DFT results

When an F atom (bonded to In of the surface; F-surface In 2.09 Å) of reacted ClF3 (split into ClF2O (with O from the slab, on In) and F (on In)) on non-crystalline InGaZnO₄ carrying 6.9 OH per nm² of surface (adsorption density 0.86 nm⁻²) is calculated with r²SCAN+rVV10 (remark: one small patch, and a learned potential made the glass; the surface is metastable, as it has a lower form; other products may be lower), the perpendicular height above the outermost heavy atom of the adsorbate-free substrate is -0.5 Å.